- NF3 adsorbed on the clean In0.5Ga0.5As(110) surface, molecular adsorbate, areal density 0.69 nm⁻²: r2SCAN+rVV10 (remark: the alloy is an ordered stand-in; at best metastable, as a reacted form is lower in r2SCAN+rVV10) shortest nonbonded N···In distance between adsorbate N and surface In 2.84 Å, largest change in d(F–N) from the free to the adsorbed molecule -0.010 Å